crystal  symmetry  case  theory  result
Y$_2$CoAl  P4/mmm  -  WC  density of states within about 0.2 eV of the Fermi level 0.522 states/eV per atom; mean Fermi velocity 3.828 10⁵ m/s; spin polarisation near the Fermi level 10.52 %; largest spin moment on one atom 0.960 μB
Ti2Nb5Mo  I4/mmm  W substituting for Nb (14-fold site), 1 in 20  DFT-HSE06  density of states within about 0.4 eV of the Fermi level 1.091 states/eV per atom
BaVS$_3$ (barium vanadium sulfide)  Cmc2$_1$  (010) surface, 17.1 Å film  DFT-PBEsol  surface energy 0.34 J/m2
infinite-layer CaCuO$_2$  -  copper-site scandium, 1 in 8  MACE-MPA-0 (machine-learned potential)  substitution energy -5.04 eV